According to PBEsol on HSE06 geometries, Fe on C's site in C [Fd-3m] (charge +1, spin 1/2, about D2d symmetry, nucleus: C with 3 C at 1.51 Å and 1 Fe at 1.75 Å, 1.75 Å from the atom with the most spin, mean of 4 alike) (remark: not a gapped ground state in this method) has a carbon-13 contact hyperfine coupling of -10.0 MHz, a dipolar ¹³C hyperfine coupling constant T (A∥ = a_iso + 2T) of -0.49 MHz and a Voronoi spin population of the atom of -0.012 electrons.
According to r2SCAN on HSE06 geometries, a complex of H at an interstitial site and a P dopant on a Si site (H_i–P_Si) in β-CSi (3C polytype, charge +1, spin 1/2, about C3v symmetry, nucleus: C with 4 Si at 1.87 to 1.90 Å, 3.56 Å from the atom with the most spin, mean of 3 alike) (remark: this charge is never the stable one; in a test radical the isotropic part was over 25% off the all-electron value) has a carbon-13 contact hyperfine coupling of 7.87 MHz and a dipolar ¹³C hyperfine coupling constant T (A∥ = a_iso + 2T) of 0.20 MHz.